Computed values

| compound | symmetry | method | result |
|---|---|---|---|
| ScKSe4 | #125 | r2SCAN+rVV10 | hole effective mass mh* in the (001) plane 0.29 m_e |
| Tb2PrK3Te6 | #12 | r2SCAN+rVV10 shifted to the HSE06 gap | index of refraction at 589 nm for light polarized perpendicular to the ab-plane 2.60; refractive index along the b axis at 589 nm 2.93; refractive index na at 589 nm 2.93 |
| ReSr3H7 | #194 | DFT (r2SCAN) | 5d-projected electron count per Re site in the occupied bands 6.9; DOS-weighted average of E − E_VBM over occupied Re 5d states -1.19 eV; 1s-projected electron count per H site in the occupied bands 1.4; DOS-weighted average of E − E_VBM over occupied H 1s states -4.02 eV |
| ordered Zr1.5Ti1.5Au | #25 | DFT (r2SCAN) | elastic tensor component C44 55.1 GPa; elastic tensor component C55 52.0 GPa; elastic tensor component C66 54.6 GPa |
| NiCu5S4 | #59 | DFT (r2SCAN) | maximum ρλ over the transport axes 36.0 ×10⁻¹⁶ Ω m² |
| cesium hexachlorotantalate(V) (CsTaCl6) | #15 | r2SCAN+rVV10 shifted to the HSE06 gap | lowest photon energy with direct absorption coefficient α_dir ≥ 1 μm⁻¹ 4.13 eV; theoretical absorption onset relative to the band gap 0.10 eV; lowest photon energy with direct absorption coefficient α_dir ≥ 10 μm⁻¹ 4.22 eV; direct absorption coefficient at 589 nm 0.00 per μm; photovoltaic efficiency limit of a 0.5 μm film from direct optical transitions 0.0 % |
| CuMg2InS4 | I-42m | DFT (r2SCAN) | 3d-projected electron count per Cu site in the occupied bands 9.8; DOS-weighted average of E − E_VBM over occupied Cu 3d states -0.93 eV; 5s-projected electron count per In site in the occupied bands 1.0; DOS-weighted average of E − E_VBM over occupied In 5s states -7.06 eV; 5p-projected electron count per In site in the occupied bands 1.6; 3p-projected electron count per S site in the occupied bands 5.1 |
| IrAgCl2F4 | #12 | DFT (r2SCAN) | magnetic polarization J 0.17 T; DOS spin polarization at EF -84 % |
| RuBa2O2Se2 | #12 | DFT (r2SCAN) | E_hull 57 meV per atom; E_coh per atom 4.92 eV/atom; density 6.04 g/cm³ |
| SnAuCu2 | #40 | DFT (r2SCAN) | 3d-projected electron count per Cu site in the occupied bands 9.8; centre of gravity of the occupied Cu 3d states with respect to the Fermi energy -3.00 eV; 5d-projected electron count per Au site in the occupied bands 9.7; centre of gravity of the occupied Au 5d states with respect to the Fermi energy -5.33 eV; 5s-projected electron count per Sn site in the occupied bands 1.6; centre of gravity of the occupied Sn 5s states with respect to the Fermi energy -7.79 eV |
| InSc5 | #65 | DFT (r2SCAN) | maximum ρλ over the transport axes 59.3 ×10⁻¹⁶ Ω m² |
| ZnAgRh2Ba4 | #187 | r2SCAN+rVV10 | DOS at the Fermi level 0.69 per eV per atom |
| Hf2ON2 | #1 | DFT (r2SCAN) | E_hull 0.0 meV per atom; E_coh per atom 7.50 eV/atom; density 10.5 g/cm³; SOC-corrected formation energy -2.464 eV/atom |
| InPd4Ba2Ge3 | #115 | DFT (r2SCAN) | absorptive part of the interband relative permittivity at 3 eV 5.8; absorptive part of the interband relative permittivity at 5 eV 6.8 |
| Al4IrEuSi2 | #123 | DFT (r2SCAN) | volume-specific absorption cross-section σ_abs/V of a small sphere in H₂O (400–700 nm) 13 μm²/μm³; volume-specific absorption cross-section σ_abs/V of a small sphere in H₂O (700–1350 nm) 5.5 μm²/μm³ |
| La2CoSe | Cmcm | r2SCAN+rVV10 | volume per atom 27 Å³/atom |
| ordered Mg0.5Hg0.5SO4 | #12 | DFT (r2SCAN) | r2SCAN band gap without spin-orbit coupling 3.29 eV |
| Ba3Au2In7 | R-3m | DFT (r2SCAN) | absorptive part of the interband relative permittivity at 0.5 eV 72; absorptive part of the interband relative permittivity at 0.75 eV 48; absorptive part of the interband relative permittivity at 1 eV 40; absorptive part of the interband relative permittivity at 1.25 eV 35; absorptive part of the interband relative permittivity at 1.5 eV 26; absorptive part of the interband relative permittivity at 2 eV 18 |
| Pt2La | #191 | DFT (r2SCAN) | 5d-projected electron count per La site in the occupied bands 1.9; centre of gravity of the occupied La 5d states with respect to the Fermi energy -3.43 eV; 4f-projected electron count per La site in the occupied bands 0.2; centre of gravity of the occupied La 4f states with respect to the Fermi energy -2.62 eV; 5d-projected electron count per Pt site in the occupied bands 9.0; centre of gravity of the occupied Pt 5d states with respect to the Fermi energy -3.48 eV |
| La2NSe | #166 | DFT (r2SCAN) | elastic tensor component C11 145 GPa; elastic tensor component C12 66.5 GPa; elastic tensor component C13 69.1 GPa; elastic tensor component C33 158 GPa; elastic tensor component C44 62.2 GPa; elastic tensor component C14 12.1 GPa |
| ZnBiBaF7 | #14 | DFT (r2SCAN) | n-type DOS effective mass 3.9 m_e; effective conduction band density of states (300 K) 1.9e+20 per cm³; energy distance from the lowest conduction band to the next 0.00 eV; valence-band hole effective mass 9.6 m_e; hole DOS mass mdh 8.7 m_e; effective density of states at the valence band edge at 300 K 6.5e+20 per cm³ |
| GaBiSr2O6 | #87 | DFT (r2SCAN) | theoretical energy band gap 1.0 eV |
| C14H10Cl4 | P21 | r2SCAN+rVV10 | n-type DOS effective mass 6.7 m_e; effective conduction band density of states (300 K) 4.3e+20 per cm³; energy distance from the lowest conduction band to the next 0.00 eV; valence-band hole effective mass 4.6 m_e; hole DOS mass mdh 4.9 m_e; effective density of states at the valence band edge at 300 K 2.7e+20 per cm³ |
| Mn9Zn2O13 | #2 | hybrid DFT (HSE06) | max. abs. magnetic moment per Mn atom (within atomic spheres) 4.07 μB |
| Sc3RhPd2 | P4/mmm | DFT (r2SCAN) | bare intraband plasma frequency ħω_p 5.86 eV; smallest principal Drude plasma energy ħω_p 5.59 eV; lowest plasmon energy 11.03 eV; −ε′/ε″ (633 nm) 0.52; solar absorptance αs (opaque) 39 %; daylight transmittance of a 10 nm film 50 % |
| CaH2Cl6 | #15 | r2SCAN+rVV10 | average Bader charge of Ca 1.61 e; average Bader charge of H 0.39 e; average Bader charge of Cl -0.40 e |
| Rb2KSbS4 | I-42m | r2SCAN+rVV10 | absolute value of the nuclear quadrupole coupling constant of potassium 4.60 MHz; highest K NQR frequency 2.30 MHz; electric field gradient Vzz at Sb -0.39 ×10²¹ V/m²; asymmetry parameter η of the Sb EFG tensor 0.00; absolute value of the nuclear quadrupole coupling constant of antimony 5.17 MHz; highest Sb NQR frequency 1.55 MHz |
| Ga2Rh3Mg | #164 | DFT (r2SCAN) | absolute value of the nuclear quadrupole coupling constant of gallium 1.66 MHz; highest Ga NQR frequency 0.828 MHz |
| V3O7P | #160 | r2SCAN+U | μ_V 1.52 μB |
| InCa2S4 | #2 | DFT (r2SCAN) | hole effective mass at 13° from the b axis 3.7 m_e; mh at 13° to [100] 8.8 m_e |
| Mg4LaCa3 | #123 | DFT (r2SCAN) | partial DOS of Ca 3d states at EF per eV and Ca atom 0.78; partial DOS of La 5d states at EF per eV and La atom 1.25; partial DOS of La 4f states at EF per eV and La atom 0.13 |
| Ta2CrZn2O8 | #2 | r2SCAN+U | elastic tensor component C44 27.7 GPa; elastic tensor component C55 46.6 GPa; elastic tensor component C66 70.4 GPa; elastic tensor component C14 -5.7 GPa; elastic tensor component C15 9.2 GPa; elastic tensor component C16 13.2 GPa |